Calculated properties

r2SCAN+rVV10 gives a zero-bias junction of w-Al0.67Sc0.33N(0001) with Al-terminated RhAl(001) on both sides (8 cation planes thick, ordered alloy with zigzag chains of the rarer cation, CsCl-type RhAl strained to fit the film, abrupt single-domain model, at the interface that the polarization points away from) (remark: not checked against measurements; the electrode is strained by up to 5.3%) an interfacial density of contacts between film Al and electrode Al atoms of 4.8 per nm², a shortest contact length between film Al and electrode Al atoms of 2.83 Å and an average Al(film)–Al(electrode) contact distance of 2.84 Å.

r2SCAN+rVV10 gives a shorted capacitor of wurtzite Al0.67Sc0.33N (0001) on Ti-ended TiN(111) and under Al(111) (8 cation planes thick, ordered alloy with zigzag chains of the rarer cation, rock-salt TiN and fcc Al strained to fit the film, abrupt single-domain model, polarized toward the top interface, at the interface that the polarization points toward) (remark: not checked against measurements; the bottom electrode is strained by up to 5.6%) an interfacial density of contacts between film Al and electrode Al atoms of 3.6 per nm², a shortest contact length between film Al and electrode Al atoms of 2.73 Å, an average Al(film)–Al(electrode) contact distance of 2.73 Å, a surface density of contacts between the film's Sc and the electrode's Al of 10.9 per nm², a smallest interatomic separation between film-side Sc and electrode-side Al of 3.08 Å and an avg. contact length, film Sc to electrode Al of 3.10 Å.